First-principles data

At the HSE06 ΔSCF on r2SCAN+rVV10 geometries level, a surface In atom (bonded to 3 P, and to N of the adsorbate; 0.3 Å below the adsorbate-free surface's top heavy atom) beside intact adsorbed HfCp(NMe2)3 on bare InP(110) surface (coverage 0.68 per nm²) (remark: its lab check passed, but had no case like this; its calibration, in a metal, may not carry over) shows a BE(In 3d5/2) relative to E$_{vac}$ of the surface prior to adsorption (single-line experimental calibration) of 449.10 eV.
According to PBEsol ΔSCF on r2SCAN+rVV10 geometries, an In atom (in C2H6In; bonded to 2 C, and to 2 O of the surface) of the adsorbed product of the step O-H* + InMe3 → O-InMe2* + CH4 on hydroxylated bixbyite In$_2$O$_3$(111) surface with 3.4 bridging OH groups per nm² (coverage 0.56 per nm²) (remark: its lab check passed, but had no case like this; its calibration, in a metal, may not carry over; the product may have lower forms) has a BE(In 3d5/2) relative to E$_{vac}$ of the surface prior to adsorption (single-line experimental calibration) of 448.73 eV.